DFT results

hydroxylated bixbyite Y2O3(111), with 3.1 bridging OH per nm², surface Y atom (bonded to 6 O, and to O of the adsorbate; 1.5 Å below the adsorbate-free surface's top heavy atom; one of 2 alike) beside reacted HCOOH (split into CHO2 (on Y) and H (on O)), coverage 0.52 per nm²; r²SCAN ΔSCF on r²SCAN+rVV10 geometries (remark: its lab check passed, but had no case like this; its calibration, in a metal, may not carry over; other products may be lower; less sure for a transition metal in a compound); core-level Y 3d5/2 binding energy (from the vacuum level of the adsorbate-free surface, calibrated to one measured line) 160.45 eV